Simulation summary

Crystal	Space group	System	Method	Remark	e²qQ/h for ⁶⁹Ga [MHz]	Asymmetry of the EFG tensor
wurtzite GaN	P63mc	Al on Ga's site next to a vacancy of Ga, charge 0, spin 3/2, about Cs symmetry, nucleus: Ga with 4 N at 1.91 to 1.96 Å, 3.83 Å from the atom with the most spin, mean of 2 alike	HSE06	the sign means little, as η is near 1	7.91	0.90